| Crystal | Symmetry | Method | E$_{inv}$ (G0W0, negative for inverted bands) [eV] | G₀W₀ margin of the topological class [eV] | Persistent inversion energy in the single-shot GW approximation [eV] |
|---|---|---|---|---|---|
| Bi$_2$PoTe$_2$ | C2/m | G0W0@HSE06 with spin-orbit coupling | -0.44 | 0.44 | -0.44 |
| rocksalt PbSe | - | G0W0@HSE06 with spin-orbit coupling | 0.36 | 0.36 | 0.36 |
| Li$_2$NiSn | F$\bar{4}$3m | G0W0@HSE06 with spin-orbit coupling | -1.82 | 0.49 | -0.49 |
| InSn$_3$Sb | R3m | G0W0@HSE06 with spin-orbit coupling | -0.10 | 0.10 | 0.00 |